## Ti2NbCN2 in I4mm
PBEsol results
remark: without LO-TO splitting
ω_max(Γ): 669 1/cm

## IrCu3 in R-3m
PBEsol results
remark: without LO-TO splitting
ω_max(Γ): 261 1/cm

## MgYAl4 in Immm
PET-OMAD-S (machine-learned potential) results
remark: without LO-TO splitting
ω_max(Γ): 318 1/cm

## Hg2Zn2STe3 in Cm
Stillinger-Weber (force field) results
remark: without LO-TO splitting
ω_max(Γ): 389 1/cm

## KLiMgO2 in C2/m
PBEsol results
remark: without LO-TO splitting
ω_max(Γ): 602 1/cm

## Ca2Ir2InSn3 in Cm
PET-OMat-S (machine-learned potential) results
remark: without LO-TO splitting
ω_max(Γ): 186 1/cm

## Fe3PdNi6 in P21/m
EAM (force field) results
remark: without LO-TO splitting
ω_max(Γ): 278 1/cm

## Ta10Ge7 in P-31m
PBEsol results
remark: without LO-TO splitting
ω_max(Γ): 293 1/cm

## IrRhNi2Al4 in P4/mmm
PBEsol results
remark: without LO-TO splitting
ω_max(Γ): 421 1/cm

## TiNiSi in P-62m
SevenNet-0 (machine-learned potential) results
remark: without LO-TO splitting
ω_max(Γ): 392 1/cm

## Pd3Au4 in Immm
MACE-MPA-0 (machine-learned potential) results
remark: without LO-TO splitting
ω_max(Γ): 159 1/cm

## Pb6S5Te in C2/m
MACE-MPA-0 (machine-learned potential) results
remark: without LO-TO splitting
ω_max(Γ): 195 1/cm

## ordered InAs0.4Sb0.6 in Imm2
MACE-MPA-0 (machine-learned potential) results
remark: without LO-TO splitting
ω_max(Γ): 200 1/cm

## TiNb7 in I4/mmm
PET-OMAD-S (machine-learned potential) results
remark: without LO-TO splitting
ω_max(Γ): 221 1/cm

## Ca8Mg2In in Imm2
PBEsol results
remark: without LO-TO splitting
ω_max(Γ): 204 1/cm

## TiIn3 in I4/mmm
PET-OMAD-S (machine-learned potential) results
remark: without LO-TO splitting
ω_max(Γ): 192 1/cm

## InGaB2As4 in P1
PBEsol results
remark: doubtful: it relaxed to a cell whose proportions differ from the given one's by over 8%; without LO-TO splitting
ω_max(Γ): 616 1/cm

## Y4ScS4 in I4/m
PBEsol results
remark: without LO-TO splitting
ω_max(Γ): 329 1/cm

## Pd4Cu5 in I4/mmm
PBEsol results
remark: without LO-TO splitting
ω_max(Γ): 243 1/cm

## Mg5IrPd4 in P4/mmm
PBEsol results
remark: without LO-TO splitting
ω_max(Γ): 347 1/cm

## InGa3Al2N6 in P31m
PET-MAD-S 1.6 (machine-learned potential) results
remark: without LO-TO splitting
ω_max(Γ): 748 1/cm

## ThCuAsO in P4/nmm
MACE-MPA-0 (machine-learned potential) results
remark: without LO-TO splitting
ω_max(Γ): 387 1/cm

## Zr4AuGe in P4/mcc
PET-OMat-S (machine-learned potential) results
remark: without LO-TO splitting
ω_max(Γ): 224 1/cm

## Mo2S3Te in Pmc21
rVV10 results
remark: without LO-TO splitting
ω_max(Γ): 414 1/cm